First-principles data

When rhodium solute at the Σ3[1-10](111) symmetrical tilt grain boundary in body-centered cubic molybdenum (most stable site, solute coverage of 1 atom per 0.69 nm²) is calculated with r2SCAN, the shortest Rh-Mo distance from the solute is 2.46 Å, the Bader charge of the Rh solute is -1.16 e and the Voronoi volume of the Rh solute is 15.1 Å³.